Crystal	Symmetry	System	Theory	Remark	Result	measured
PtAu	R3̄m	-	PBE	-	volume 16.7 Å³ per atom	-
NiZnSn₂	P3̄m1	at 7.5 GPa	LDA	-	density of states within about 0.2 eV of the Fermi level 0.336 states/eV per atom; mean Fermi velocity 9.699 10⁵ m/s	-
ordered IrNi₃Ge₀.₅Si₃.₅	Pm	-	PBEsol	-	energy of formation -0.59 eV per atom	-
LiNbO3-type MgSiO₃	-	+2.4% biaxial strain in the (0001) plane	PBE0@PBE	-	calculated smallest direct gap 7.143 eV	unstrained MgSiO3 (enstatite, Pbca): band gap 8.8 eV (300 K, normal-incidence specular reflectance)
Hg₂BiCl	R3m	-	PBE	-	energy of formation -0.17 eV per atom	-
Ti5Fe3NiSb4	R3m	-	PBE	-	net moment 0.15 μB per atom	-
WTiS₂Te₂	-	sheet	PBE	doubtful	work function 4.74 eV	-
AuCl	-	sheet, +1% biaxial strain in its plane	SCAN	doubtful: the differences between the cells may be largely numerical noise or rounding	mean electron mass 3.03 electron masses	-
Pd₆GeSi₂	P6̄2m	-	MACE-MPA-0 (machine-learned potential)	-	lowest optical phonon at the zone centre (negative if imaginary) 27.64 cm⁻¹	-
TaWC₂	R3̄m	-4.5% biaxial strain in the (10-10) plane	PBE	-	strain normal to the (10-10) plane 4.045 %	-
ZnTe	-	-	GW (G0W0@PBE)	-	calculated smallest direct gap 2.061 eV	band gap 2.25 eV (cubic, 300 K)
HfTaNb₄N₆	Pm	-3.6% uniaxial strain along [010], other dimensions held	PET-OMAD-S (machine-learned potential)	-	energy relative to the unstrained cell 22.52 meV/atom; uniaxial stress, positive in tension -19.97 GPa	-
Ca₂O	R3̄m	on the lattice of Ca2N	PBE+D3(BJ)	-	lowest optical phonon at the zone centre (negative if imaginary) 97.77 cm⁻¹	-
Sn2Ge2SSe3	R-3m	+1.6% biaxial strain in the (0001) plane	PET-MAD-S 1.6 (machine-learned potential)	-	energy relative to the unstrained cell 3.042 meV/atom; mean in-plane stress, positive in tension 1.248 GPa	-
tetragonal BaTiO₃	-	at 4 GPa	LDA	-	calculated smallest direct gap 2.161 eV	BaTiO3 (P4mm) at ambient pressure: smallest direct gap 3.05 eV (298 K, optical absorption)
ScCd₂InO₅	P6₃/mmc	-	PBEsol	doubtful	mean electronic relative permittivity 5.465; long-wavelength refractive index (mean over directions) 2.338	-
Ag₃Zn	Pm3̄m	-	PBEsol	-	density 10.10 g/cm³; mean distance to the nearest neighbour 2.828 Å; lattice constant a 3.999 Å; mean distance from the Zn site to its 12 nearest neighbours 2.828 Å	-
BiAl₃O₆	R3	-	PBE	-	mean electron mass 0.63 electron masses	-
Fe₇Ni	C2/m	-	EAM (force field)	-	volume 11.5 Å³ per atom	-
Sc₄CdSnC₂	P6̄m2	-	SevenNet-l3i5 (machine-learned potential)	-	elastic constant C44 43.14 GPa	-
Hf3ZrO8	I-42m	-1% uniaxial strain along [001]	PBEsol	-	calculated smallest direct gap 4.340 eV	-
2H-SnS₂	P3̄m1	+2.25% shear strain between [11-20] and [0001]	HSE06@PBE	-	calculated smallest direct gap 2.584 eV	unstrained SnS2 (CdI2 type (C6), P-3m1): smallest direct gap 2.88 eV (direct transition, optical absorption)
hexagonal diamond Sn	-	-	PBE	-	elastic constant C33 78.40 GPa; elastic constant C44 17.39 GPa	-
rock-salt BaSe	Fm-3m	-	PBE	-	calculated band gap 1.96 eV	band gap 3.42 eV (NaCl type, single crystal, 2 K, indirect, X conduction band to Gamma valence band)
zinc-blende Si₀.₅Ge₀.₅	F4̄3m	at 2 GPa	PBE	-	volume 21.5 Å³ per atom	-
ordered Cd₀.₇₅Mg₀.₂₅S₀.₇₅Se₀.₂₅	R3m	-	PBEsol+U	-	hole mass (harmonic mean over directions) 0.367 m_e	-
SnGe3Si2N8	Pm	+0.8% uniaxial strain along [010]	PBEsol	-	volume 12.4 Å³ per atom	-
VPtSSe₃	P3m1	+1.6% biaxial strain in the (0001) plane, other dimensions held	PBE+D3(BJ)	-	density of states within about 0.2 eV of the Fermi level 0.413 states/eV per atom; spin polarisation near the Fermi level 75.67 %; largest spin moment on one atom 1.324 μB; energy relative to the unstrained cell 5.179 meV/atom; mean in-plane stress, positive in tension 2.822 GPa	-
PdReS4	P2/m	on the lattice of PtReS4	r²SCAN+rVV10	-	density of states within about 0.2 eV of the Fermi level 0.562 states/eV per atom	-
SnSSe	P3m1	P3m1 order with 40% unlike pairs	PET-OMat-S+D3(BJ) (machine-learned potential)	-	energy of formation -0.45 eV per atom	-
ordered Sn₀.₅Si₀.₅O₂	P2	+2.4% biaxial strain in the (100) plane	MACE-MPA-0 (machine-learned potential)	-	volume 15.3 Å³ per atom	-
W₃SnS₄Te₄	P3m1	-	LDA	-	calculated band gap 0.00 eV	-